First-principles data

When ordered Hf₀.₅Ti₀.₅GeSi(1 0 0) surface [C2] (8.7 Å film) is calculated with revPBE (remark: doubtful: it includes the strain energy of another functional's geometry), the surface energy is 1.39 J/m2.
When HfGe₂(0 1 0) surface [Cmcm] (22.1 Å film) is calculated with PBEsol, the surface energy is 1.40 J/m2.
We ran PBE on ordered NiGe₀.₅Si₀.₅(1 0 0) surface [Pmn2₁] (5.1 Å film) and found that its surface energy is 1.55 J/m2.
We ran PBE on clinopyroxene MgGeO₃(0 0 1) surface (7.7 Å film) (remark: doubtful: the cells may differ in a second way, such as a distortion that only some of them made, so their differences needn't come from the stated change) and found that its surface energy is 1.23 J/m2.